| Formula | Space group | Case | Method | Remark | Result |
|---|---|---|---|---|---|
| gas-phase ligand exchange Ti(CH3)Cl3 + Al(N(CH3)2)3 → Ti(N(CH3)2)Cl3 + Al(N(CH3)2)2(CH3) | - | - | transition-state theory with Eckart tunneling on r2SCAN-D4//ωB97X-D3(BJ) | not checked against measurements; overstated, as the saddle lies below the reactants; the pair may be trapped as a complex | log10 of the bimolecular rate constant in cm³/(molecule·s) at 100 °C (high-pressure limit) -16.6; log10 of the bimolecular rate constant in cm³/(molecule·s) at 200 °C (high-pressure limit) -16.7; log10 of the bimolecular rate constant in cm³/(molecule·s) at 300 °C (high-pressure limit) -16.7; log10 of the bimolecular rate constant in cm³/(molecule·s) at 400 °C (high-pressure limit) -16.7 |
| 3C-SiC | F-43m | P on Si's site next to a vacancy of C, 3C polytype, charge 0, spin 1/2, about Cs symmetry, nucleus: C with 4 Si at 1.88 to 1.89 Å, 1.89 Å from the atom with the most spin, mean of 2 alike | PBEsol on HSE06 geometries | another electronic state than HSE06's | carbon-13 contact hyperfine coupling -0.41 MHz; axial component b of the carbon-13 hyperfine tensor (A∥ = a + 2b) 0.85 MHz; spin density integrated over the atom's Voronoi cell 0.009 electrons |
| ordered Hf0.5Zr0.5O2 | Pc | Al_Hf-C_O complex, polar orthorhombic phase, Hf and Zr in alternate (001) planes, charge 0, spin 1/2, on the O site with 2 Hf and 1 Zr at a mean 2.11 Å, about C1 symmetry, nucleus: Zr with 7 O at 2.09 to 2.26 Å, 3.15 Å from the atom with the most spin | PBEsol on HSE06 geometries | - | quadrupole interaction constant eQV_zz/h for zirconium-91 -37.7 MHz; spin density integrated over the atom's Voronoi cell 0.012 electrons |
| amorphous indium gallium oxide with an atomic In:Ga ratio of 1:5 | - | In atom (with a share of the trapped electrons; neighbours O at 2.07, 2.18, 2.23 and 2.50 Å; nearest metal Ga at 2.60 Å; 3.67 Å from the defect) at interstitial H (charge -1; as a hydroxyl; nearest metals Ga at 2.6 Å, In at 2.7 Å, Ga at 2.8 Å, Ga at 2.9 Å and Ga at 3.2 Å) | r2SCAN ΔSCF | not checked against measurements; a learned potential made the glass; metals trap two of the electrons, and in HSE06 such forms are almost never as stable as charge +1; includes a lasting rearrangement of the glass; without the cell's charged background, about 0.2 eV higher per unit of positive charge | In 3d core-level shift (CLS) from the mean In binding energy in the pristine film -0.38 eV |
| gas-phase proton-transfer reaction SiH3N(CH3)2 + (CH3)3CNH2 → SiH3NHC(CH3)3 + HN(CH3)2 | - | - | PW6B95-D3(BJ)//ωB97X-D3(BJ) | - | ΔrH(298 K) 0.3 kJ mol⁻¹ |
| amorphous In-Ga-Zn oxide (In:Ga:Zn = 2:1:2) | - | H atom (neighbours Zn at 1.87 Å (which has 3 O), In at 1.97 Å (5 O), In at 2.18 Å (4 O); nearest O at 2.71 and 2.73 Å) at an O vacancy holding one H (charge +1; as H on metal; the missing O was bonded to 2 In and 1 Zn; nearest metals In at 2.0 Å, Zn at 2.1 Å, In at 2.1 Å, Zn at 2.9 Å and Ga at 3.6 Å) | DFT (r2SCAN) | such values missed their lab check, which had only other elements; a learned potential made the glass; the sign means little, as η is near 1 | C_Q (e²qQ/h) of ²H 0.033 MHz; asymmetry parameter η of the electric field gradient tensor 0.98 |
| one substitutional hafnium atom on the titanium sublattice 4.6 Å beneath the Si/Ti-terminated (131) facet of TiSi2 in the C54 structure | - | lattice parameters a < b < c | rev-vdW-DF2 | this method missed its lab check on pure metals | Hf-for-Ti substitution energy vs. solid hafnium and titanium 0.33 eV |
| ordinary-density a-SiO2 constructed with a bond-switching algorithm | - | one HF molecule, at one cell's bottleneck, in a ring of 7 Si and 7 O atoms, centred 2.38 Å from the nearest atom of the undisturbed glass, closest contact H to O 1.57 Å | transition-state theory on r2SCAN+rVV10 | not checked against measurements; the glass is a bond-switching model; uncertain by an order of magnitude or more; a real film may be far more permeable | cell-specific log10 permeability (mol/(m s Pa), dilute gas, T = 200 °C) -13.8; cell-specific log10 permeability (mol/(m s Pa), dilute gas, T = 400 °C) -14.2; cell-specific log10 permeability (mol/(m s Pa), dilute gas, T = 900 °C) -14.4 |
| Mo at the coincidence-site interface formed by Ru(0001) and WC-structure TaN(0001) with N termination | - | 1 solute per 1.01 nm², 16:13 surface unit cell match, twist angle 13.9°, TaN strain 2.2% and 2.2% | DFT (r2SCAN) | this method missed its lab check; an idealized interface, with no sites tried inside the TaN; the fracture surfaces are metastable | Δ(2γ_int) per solute atom in the Rice-Wang model, solute on the Ru fracture surface (negative = embrittling) 0.47 eV; areal change in interface separation energy caused by the solute, solute left on the Ru surface 0.07 J/m^2 |
| non-polar orthorhombic (Pbcn) HfO2 with S on 3.12% of the anion sites | - | fully relaxed Hf32O62S2 supercell | DFT (PBEsol) | not checked against measurements | shortest pseudocubic lattice parameter 4.951 Å; intermediate pseudocubic lattice constant 5.220 Å; long-axis lattice parameter of the pseudocubic cell 5.720 Å |
| reaction SiH3CH3* → SiH2CH3* + H* on Si-terminated IrSi(011) (axes b < a < c) precovered with 4.4 PF3 per nm² | - | surface cell area 1.57 nm² | optB88-vdW//rev-vdW-DF2 | the same calculation in rev-vdW-DF2 missed its lab check on clean surfaces' barriers; any barrier to entering the layer is left out | apparent activation energy relative to the gas-phase reactant -0.10 eV |
| adsorbed N2H4 → adsorbed NH2NH + adsorbed H on Ru(10-15) bearing 1.2 adsorbed chd per nm² | - | 1.69 nm² cell, chd: 1,3-cyclohexadiene | RPBE//rev-vdW-DF2 | any barrier to entering the layer is left out | apparent activation energy relative to the gas-phase reactant 0.25 eV |
| amorphous indium zinc oxide with an atomic In:Zn ratio of 1:2 | - | O atom (bonded to 2 In and 2 Zn; 2.94 Å from the defect) at interstitial H (charge -1; as a hydroxyl; nearest metals Zn at 2.5 Å, Zn at 2.5 Å, In at 2.7 Å, In at 2.9 Å and Zn at 3.0 Å) | HSE06 on r2SCAN geometries | such values missed their lab check; a learned potential made the glass; it may ionize in a larger cell; metals trap two of the electrons, and in HSE06 such forms are almost never as stable as charge +1; includes a lasting rearrangement of the glass | ¹⁷O C_Q -3.54 MHz |
| zincblende InP | - | C_P-C_P complex, charge +1, spin 1/2, about Cs symmetry, nucleus: In with 1 C at 2.35 Å, 2 P at 2.61 Å and 1 In at 3.08 Å, 3.75 Å from the atom with the most spin | PBEsol on HSE06 geometries | this charge is never the stable one | spin density integrated over the atom's Voronoi cell 0.086 electrons |
| the reaction Mo(N(CH3)2)4(g) + 5/2 N2H4(g) → MoN(s) + 8 HCN(g) + 13 H2(g) | - | - | optB88-vdW//rev-vdW-DF2 | this method missed its lab check, putting depositions too far uphill | reaction energy without zero-point or thermal corrections 10.86 eV; reaction free energy at 200 °C with each gas at 1 bar -3.71 eV; reaction free energy at 300 °C with each gas at 1 bar -6.06 eV; reaction free energy at 400 °C with each gas at 1 bar -8.44 eV |
| otherwise clean GaAs(001) c(4x4)α | - | reaction C(CH3)3* → H* + CH2C(CH3)2(g) (β-hydride elimination; the group's β H atom goes to a surface Ga atom that is two bonds from its site) at the two atoms of one dimer (Ga-C(CH3)3 and bare As), central dimer of the block, 1.28 nm² surface cell | RPBE//r2SCAN+rVV10 | not checked against measurements | reaction barrier 1.81 eV; barrier for the back reaction of the adsorbed products 1.01 eV |
| Al2O3 layer on the (0001) surface of GaN | - | O atom (bonded to 2 Al at 1.75 to 1.85 Å and 1 Ga at 1.96 Å; 3.9 Å from the defect's centre; 1.1 Å into the amorphous Al2O3 from the interface at the Ga face (0001) of GaN) at an N vacancy (charge +3; 1.5 Å into the GaN from the interface at the Ga face (0001) of GaN) in a stack | HSE06 ΔSCF | atoms' shifts narrowly missed their lab check; one small model of the interface; the glass has partly ordered; includes a wider rearrangement of the stack; atoms move off their sites | O 1s binding energy shift relative to the average inside the defect-free amorphous Al2O3 0.88 eV |
| the reaction Ir(C2H4)2(acac)* → Ir(C2H4)2* + acac* on Ir(211) precovered with 2.2 Si per nm² | - | 1.82 nm² cell, acac: acetylacetonate | rev-vdW-DF2 | - | Ir-O bond length in the transition state (breaking bond) 3.11 Å; rigid-slab imaginary frequency at the first-order saddle point, given as a positive number 45 1/cm; total net Bader charge of the adsorbed species in the TS geometry -0.78 e; ZPE difference between transition state and initial state -0.08 eV |
| WO(C6H6)* → W(C6H6)* + O* on W(110) | - | - | r2SCAN+rVV10//rev-vdW-DF2 | the same calculation in rev-vdW-DF2 missed its lab check; an adsorbate's ring lies on the surface, and has nearly left its metal; the barrier may be far too high, as the path may not begin at the reactant's lowest pose | activation barrier relative to the adsorbed reactant 1.09 eV |
| aqueous cleavage of the Si-Cl bond of Si(OSiH3)(OH)2-Cl (a cluster model of SiO2 with leftover Cl) by HF | - | plus 3 explicit H2O, etchant conc. 1 M, proceeding associatively | ωB97M-V/SMD//B3LYP-D4 | this method missed its lab check | Gibbs energy change ΔG for forming the prereaction complex from the separated reactants at 25 °C 17.1 kJ mol⁻¹ |
| amorphous In-Ga-Zn oxide (In:Ga:Zn = 1:3:6) | - | O atom (bonded to 1 Ga and 3 Zn; 3.35 Å from the defect) at an O vacancy (charge +2; the missing O was bonded to 1 In and 3 Zn; nearest metals Zn at 2.0 Å, Zn at 2.0 Å, In at 2.4 Å, Zn at 2.5 Å and Zn at 2.9 Å) | HSE06 on r2SCAN geometries | such values missed their lab check; a learned potential made the glass | ¹⁷O C_Q 1.33 MHz |
| Si | Fd-3m | interstitial La at the perfect screw dislocation, Burgers vector 1/2⟨110⟩, line along ⟨110⟩, core structure: glide set, reconstructed with a double period, one defect per 15.4 Å of line | DFT (r2SCAN) | - | La nearest-neighbour distance at the dislocation core (q = +1) 3.02 Å; Loewdin partial charge of the lanthanum atom at the dislocation core, for overall defect charge +1 0.62 e; distance of the lowest-energy site from the dislocation core centre, charge state +1 0.7 Å; percentage excess in Voronoi volume, in the pristine core, at its preferred site in charge state +1 3.8 % |
| bromine-doped γ-InSe, R3m, with Br substituting for 3.12% of the Se atoms (5.3×10²⁰ /cm³) | - | layered bulk crystal, neutral dopants repeated periodically, site touching 3 In in the upper half of its layer along z, lattice constants of the undoped crystal (r2SCAN+rVV10), site symmetry 3m, SOC excluded | LAK on r2SCAN+rVV10 geometries | the same calculation in HSE06 missed its lab check; another form is close in energy, and other methods may prefer it; the sampled k-points may miss some valleys | optical effective mass of electrons m*_opt 0.366 mₑ; plasma energy Ep without background dielectric screening 1.41 eV |
| clausthalite (PbSe) | - | Sb_Se | r2SCAN+rVV10 | - | nearest-neighbour Sb–Pb distance, charge state -1 2.98 Å; distance of the Sb atom from the lattice site, charge -1 0.05 Å |